Within r2SCAN + T-matrix and Boltzmann transport, a Mg substitutional on In in indium gallium zinc oxide in R3m (ordered model, charge -1, no free-carrier scattering, 1e20 defects/cm³) (remark: this method missed its lab check on dopants that give free carriers; the defect's scattering is probably a little low; the real, disordered material conducts heat much less well) is found to have a lattice thermal conductivity at 300 K (along c) of 16.4 W/(m K).
Er on Si's site in 3C-SiC in F-43m (neutral, 1 unpaired electron, 1e20 defects/cm³) was studied in r2SCAN + T-matrix and Boltzmann transport (remark: this method missed its lab check; leaves out scattering by the defect's spin or reorientation; may not be converged in the phonon mesh), where its lattice thermal conductivity at 300 K (with only the defect's mass change) equals 183 W/(m K) and its lattice thermal conductivity at 300 K (with only the defect's force-constant change) equals 222 W/(m K).
Within HSE06 (partly with r2SCAN force constants) + T-matrix and Boltzmann transport, a Pb substitutional on Ga in beta-gallium(III) oxide in C2/m (octahedral Ga site, charge +1, no free-carrier scattering, 1e20 defects/cm³, averaged over directions) (remark: the same calculation in r2SCAN missed its lab check on dopants that give free carriers) is found to have a lattice thermal conductivity at 300 K (with only the defect's mass change) of 13.3 W/(m K).